DFT results

We ran DFT-PBEsol on a Zn_{In} center (site 2 of 2) in trigonal In2GaP3 in No. 156 (1 out of 8) and found that its substitution energy is 0.5 eV.
We ran DFT-PBEsol on monoclinic PbAlGaO4 in No. 9 and found that its theoretical energy band gap is 3.7 eV.
When a neutral Ti-on-Al antisite (next to 8 Al and 4 Ti) in Ti4Nb3Al9 in P4/mmm (32-atom cell) is calculated with DFT-PBEsol, the average DOS within approximately ±0.4 eV of the Fermi level is 0.642 states/eV per atom.
When a tetragonal Ti4CN3(110) slab in No. 123 (film thickness 4.2 Å) is calculated with DFT-PBEsol, the average nearest-neighbour interatomic distance is 2.044 Å, the slab thickness between the outermost nuclei is 2.281 Å and the shortest interatomic distance d_min is 2.009 Å.